DFT results

Sn2Zn in C2/m by HSE06 (remark: doubtful: the k-mesh, or the interpolation on it, may be too coarse) -> density of states within about 0.2 eV of the Fermi level 0.364 states/eV per atom, mean Fermi velocity 13.88 10⁵ m/s
MoSi2-type PdTi2, -1.5% (100) biaxial strain by PBEsol -> density of states within about 0.2 eV of the Fermi level 0.628 states/eV per atom, mean Fermi velocity 4.094 10⁵ m/s, energy relative to the unstrained cell 5.142 meV/atom, mean in-plane stress, positive in tension -3.570 GPa
NiCr2 in Fd-3m by PBEsol -> density of states within about 0.2 eV of the Fermi level 0.991 states/eV per atom
SiGe4C in P3m1 by OFR2 -> density of states within about 0.2 eV of the Fermi level 0.078 states/eV per atom
FeCr2SnO6 in R3 by r2SCAN -> density of states within about 0.2 eV of the Fermi level 0.495 states/eV per atom, spin polarisation near the Fermi level 99.99 %, largest spin moment on one atom 3.564 μB
Rh3Ti in Pm-3m by LDA (VWN) -> density of states within about 0.2 eV of the Fermi level 0.934 states/eV per atom, mean Fermi velocity 4.031 10⁵ m/s
Nb4C2SeSTe2 in Cm by LDA -> density of states within about 0.2 eV of the Fermi level 0.174 states/eV per atom
BaPtAu4 in Cmmm, at 1 GPa by HISS -> density of states within about 0.2 eV of the Fermi level 0.247 states/eV per atom